Formula & Space group & Method & Intensity reflection coefficient at 450 nm [%] & Intensity reflection coefficient at 550 nm [%] & Intensity reflection coefficient at 633 nm [%] & Intensity reflection coefficient at 650 nm [%] \\
\hline
RhZr$_{4}$ & I4/m & DFT (r2SCAN) & 53 & 58 & 61 & 62 \\